DFT results

HSEsol predicts that CsRbNa2SeS [#5] has a calculated bandgap of 3.0 eV. LDA gives NaBaVF6 [#149] (+1% isotropic strain within the (0001) plane) a maximum site-projected spin moment of 1.711 μB, a strain energy per atom of 0.559 meV per atom and a half-trace of the in-plane stress tensor (compression negative) of 0.612 GPa. r2SCAN gives spinel CuRh2S4 a density of electronic states g(E) within roughly 0.4 eV on either side of the Fermi level of 0.506 states/eV per atom. PET-OMat-S (machine-learned potential) gives CoIr5Si3 [#119] (remark: without LO-TO splitting) an ω_max(Γ) of 381 cm⁻¹. MACE-MPA-0 (machine-learned potential) gives SrPd2GaAl [#119] an elastic constant C44 of 30.67 GPa, a polycrystalline Poisson's ratio ν (Hill average) of 0.350, a polycrystalline longitudinal elastic wave velocity vl of 3.805 km/s, a speed of sound (shear waves, polycrystal) of 1.827 km/s and a θD^el of 222.8 K. HSE12 gives Ir2Rh4Al3Ga3 [#47] (+2.4% uniaxial strain parallel to [100]) a calculated bandgap of 0.0 eV. HSE06 predicts that CdBH5 [#15] (-1.5% isotropic strain within the (001) plane) has a conduction-band effective mass of 0.59 mₑ. PBEsol gives Cd6Zn2Se5Te3 [#156] (applied [0001]–[1-100] shear of +0.75%) a strain energy per atom of 0.055 meV per atom and a shear stress τ of 0.097 GPa.